Computed values

At the PET-OMat-S (machine-learned potential) level, SrMnAs in P4/nmm (at 4.5 GPa) shows a shear modulus (Hill average) of 36.80 GPa, a Young's modulus (Hill average) of 92.03 GPa, an elastic constant C11 of 130.0 GPa, an elastic constant C12 of 52.79 GPa, an elastic constant C13 of 45.83 GPa and an elastic constant C33 of 58.05 GPa. According to HISS, trigonal BrLaNiO6 in P312 (lattice parameters set to LaNiO6I values) has a shear modulus (Hill average) of 54.59 GPa, a Young's modulus (Hill average) of 140.3 GPa, an elastic constant C11 of 205.6 GPa, an elastic constant C12 of 82.98 GPa, an elastic constant C13 of 59.09 GPa and an elastic constant C33 of 172.8 GPa.